First-principles data

Crystal; Symmetry; Functional; Result
Ga4BiAs3; Amm2; r²SCAN+rVV10; "mean net atomic charge of Ga from Bader analysis 0.64 e; mean net atomic charge of Bi from Bader analysis -0.36 e; mean net atomic charge of As from Bader analysis -0.73 e"
tetragonal AuLa₂Pd₃Sn₄; P-4m2; r²SCAN; "mean net atomic charge of La from Bader analysis 1.60 e; mean net atomic charge of Pd from Bader analysis -0.94 e; mean net atomic charge of Au from Bader analysis -0.98 e; mean net atomic charge of Sn from Bader analysis 0.15 e"
tetragonal Mn₄NbNi₁₅; P4/mmm; r²SCAN; "mean net atomic charge of Nb from Bader analysis 1.27 e; mean net atomic charge of Mn from Bader analysis 0.68 e; mean net atomic charge of Ni from Bader analysis -0.27 e"
orthorhombic MoNiP; Pnma; r²SCAN; "mean net atomic charge of Mo from Bader analysis 0.82 e; mean net atomic charge of Ni from Bader analysis 0.00 e; mean net atomic charge of P from Bader analysis -0.82 e"